Computed values

Q: What does rMS-RPBEl give for ordered BaMg0.75Zn0.25 (P4/mmm, no. 123)?
A: The energy of formation is -0.06 eV per atom.

Task: estimate the r²SCAN+D3(BJ) result for C18H12N2Te2 (C2, no. 5).
Answer: mean distance from the Te site to its 2 nearest neighbours 2.042 Å